DFT results

* (100) As4GaIn4N surface [I-4], 13.6 Å thick: LDA E_vac − E_VBM 5.00 eV
* (100) Al2AsCuSe2 surface [I-4m2], 3.9 Å thick: HSE12 E_vac − E_VBM 5.62 eV
* (010) CuO3V surface [Cm], 9.4 Å thick: vdW-DF2 E_vac − E_VBM 5.43 eV
* terbium orthovanadate (TbVO4) [I4_1/amd], (100) face, 10.7 Å thick: PBEsol E_vac − E_VBM 5.03 eV